{"compound": "low-density a-InGaZnO4 (ρ = 5.24 g/cm³)", "system": "O atom (bonded to 2 In, 1 Ga and 1 Zn; 3.39 Å from the defect) at interstitial H (charge -1; as a hydroxyl; nearest metals Zn at 2.7 Å, In at 2.7 Å, Ga at 3.0 Å, Ga at 3.1 Å and In at 3.2 Å)", "method": "LAK on r²SCAN geometries", "remark": "such values missed their lab check; a learned potential made the glass; metals trap two of the electrons, and in HSE06 such forms are almost never as stable as charge +1; includes a lasting rearrangement of the glass", "C_Q(¹⁷O) [MHz]": -1.95}
{"compound": "β-Ga2O3", "space_group": "C2/m", "system": "Na on Ga's site, octahedral Ga site, charge -2", "method": "DFT-PBEsol", "nearest-neighbor Na–O distance [Å]": 2.12, "k_stretch(Na–O) for the nearest O [eV/Å²]": 4.4, "interatomic distance r(Na–O) to the 2nd through 3rd closest O atoms [Å]": 2.20, "Na–O stretching force constant for the 2nd to 3rd nearest O atoms [eV/Å²]": 3.0, "Na–O distance (4th nearest O atom) [Å]": 2.23, "Na–O stretching force constant for the 4th nearest O atom [eV/Å²]": 2.4}